Simulation summary

A Zn atom (bonded to 4 O; 2.16 Å from the defect) at an O vacancy holding two H (charge 0; as two H on metals; the missing O was bonded to 2 In and 1 Zn; nearest metals In at 2.0 Å, In at 2.1 Å, Zn at 2.2 Å, Ga at 2.9 Å and Zn at 3.3 Å) in amorphous InGaZnO4 (cooled at 3 K/ps) was studied in LAK on r2SCAN geometries (remark: such values missed their lab check; a learned potential made the glass; the sign means little, as η is near 1), where its quadrupole coupling C_Q of ⁶⁷Zn equals 30.9 MHz.